Computed values

## amorphous Ga2O3, Ga atom (with a share of the trapped electrons; neighbours O at 1.88, 1.94 and 1.95 Å; nearest metal Ga at 2.41 Å; 3.75 Å from the defect) at interstitial H (charge -1; as a hydroxyl; nearest metals Ga at 2.2 Å, Ga at 2.7 Å, Ga at 3.0 Å, Ga at 3.2 Å and Ga at 3.3 Å)
r2SCAN ΔSCF results
remark: not checked against measurements; a learned potential made the glass; metals trap two of the electrons, and in HSE06 such forms are almost never as stable as charge +1; includes a lasting rearrangement of the glass; without the cell's charged background, about 0.2 eV higher per unit of positive charge
core-electron binding energy shift ΔCEBE of Ga 2p from the Ga mean in the defect-free film: -0.72 eV

## amorphous indium gallium zinc oxide with an atomic ratio of In:Ga:Zn = 1:1:4, Ga atom (neighbours O at 1.79, 1.82 and 1.83 Å; H at 1.84 Å; nearest metal In at 3.15 Å; 1.84 Å from the defect) at an O vacancy holding one H (charge +1; as H on metal; the missing O was bonded to 2 Ga and 1 Zn; nearest metals Zn at 1.9 Å, Ga at 1.9 Å, Ga at 1.9 Å, Ga at 3.2 Å and Ga at 3.4 Å)
HSE06 ΔSCF on r2SCAN geometries results
remark: not checked against measurements; a learned potential made the glass; without the cell's charged background, about 0.2 eV higher per unit of positive charge
core-electron binding energy shift ΔCEBE of Ga 2p from the Ga mean in the defect-free film: 0.41 eV